Computed values

Within HISS, Pt on Zr's site in monoclinic ZrO2 (P21/c) (net spin 0 μB at charge 0 and 1 μB at charge -1) (remark: one charge is never the lowest (negative U); such values missed their lab check) is found to have a relaxation energy (charge 0, from the geometry of charge -1) of 1.67 eV, a Huang Rhys factor (charge 0, from the geometry of charge -1) of 29, an effective phonon energy (charge 0, along the 0/-1 configuration coordinate) of 53 meV, a relaxation energy (charge -1, from the geometry of charge 0) of 1.59 eV, a Huang Rhys factor (charge -1, from the geometry of charge 0) of 33 and an effective phonon energy (charge -1, along the 0/-1 configuration coordinate) of 44 meV. Within LAK on r2SCAN geometries, an O atom (bonded to 4 In at 2.11 to 2.30 Å) in amorphous In-Zn mixed oxide with a molar In-to-Zn ratio of 2:1 (defect-free, quenched sample 3) (remark: such values missed their lab check; a learned potential made the glass) is found to have a quadrupole coupling C_Q of ¹⁷O of 1.83 MHz. the reaction Si3H8* → SiH3SiH2* + SiH3* on Si-terminated MnP-type RhSi(011) (axes b < a < c) precovered with 10.1 F per nm² (1.58 nm² cell) was studied in optB88-vdW//rev-vdW-DF2 (remark: the same calculation in rev-vdW-DF2 missed its lab check on clean surfaces' barriers; the surface itself rearranges; the layer rearranges into a lower form than its reference; the layer has a lower arrangement that the search missed; counts from the reactant's rearranged layer; the top may be too high, as its layer is in a higher form than the reactant's; may include a further rebuilding of the surface; only an estimate, as no saddle converged), where its activation barrier from the adsorbed reactant equals 1.62 eV. heavily selenium-doped BP (F-43m, 1.3×10²¹ dopant atoms/cm³ on 3.12% of the phosphorus sites) (periodic array of neutral dopants, at the undoped r2SCAN lattice, no spin-orbit coupling) was studied in LAK on r2SCAN geometries (remark: not checked against measurements), where its Fermi level above the conduction band edge (undoped host with as many electrons in jellium) equals 0.297 eV. The reaction Si-CH3 + CH3OH → Si-OCH3 + CH4 of one molecule with one Si-CH3 bond in hydrogenated a-SiC containing 42 atom % H (Si40C44H60 supercell) (at one 1.85 Å bond picked for a low transition state, with the attacked Si bonded to 4 C, and the leaving C to 3 H and 1 Si at angles of 105°, 111° and 116° to the bond) was studied in rev-vdW-DF2 on r2SCAN+rVV10 geometries (remark: barely checked against measurements; the glass is a bond-switching model; probably about 0.2 eV too low, to judge by coupled cluster on molecules), where its transition-state energy (relative to the free gas and the empty glass) equals 1.61 eV and its activation barrier (from the molecule's lowest state beside the bond) equals 1.39 eV. Within DD-PBE0 on HSE06 geometries, Mg on Al's site next to Mg on Al's site in wurtzite AlN (P63mc) (charge -1, spin 1/2, about Cs symmetry, nucleus: N with 3 Al at 1.85 to 1.87 Å and 1 Mg at 2.06 Å, 3.12 Å from the atom with the most spin) is found to have an isotropic ¹⁴N hyperfine coupling a of 4.87 MHz, an axial ¹⁴N hyperfine coupling b (A∥ = a + 2b) of 4.27 MHz, a quadrupole coupling eQVzz/h of ¹⁴N of 0.44 MHz and a net spin on the atom (in its Voronoi cell) of 0.080 electrons. A sulfur interstitial in cobalt silicide CoSi (P213) (most stable site, S next to 3 Co and 2 Si, host Si displaced off the lattice sites, S taken from S2 gas) was studied in r2SCAN (remark: not checked against measurements; the small cell strains the interstitial, raising its energy), where its solution energy (without zero-point energy) equals 6.42 eV and its solution energy (with zero-point energy) equals 6.49 eV. amorphous Ta4N5 with one added Na atom (relaxed from the largest voids, mean over sites) was studied in PBEsol on r2SCAN geometries (remark: the same calculation in r2SCAN missed its lab check; a learned potential made the glass; the glass settled further at some sites; an estimate, as the glass settled further at some sites; single hops understate the barrier to diffusion), where its solution energy at the easiest hop's saddle (against bulk Na) equals 2.12 eV.